DFT-PBEsol predicts that CdHgZn2S4 [P3m1] has an E_form of -0.59 eV/atom.